Calculated properties

- Ga6Sn (space group P4/nbm), (101) surface, 9.4 Å film: r2SCAN work function Φ 4.3 eV
- triclinic CdHg$_2$SeO$_6$ (space group P-1), (001) face, film 13.9 angstroms in thickness: r2SCAN+rVV10 ionization energy 7.6 eV
- tetragonal Sr$_4$SbTe$_2$Cl (space group I4/mmm), (100) face, film 9.8 angstroms in thickness: PBEsol+D3(BJ) CBM depth below vacuum 1.8 eV
- orthorhombic Li$_2$TlCl$_3$ (space group Immm), (010) face, film 7.7 angstroms in thickness: r2SCAN+SOC CBM depth below vacuum 3.2 eV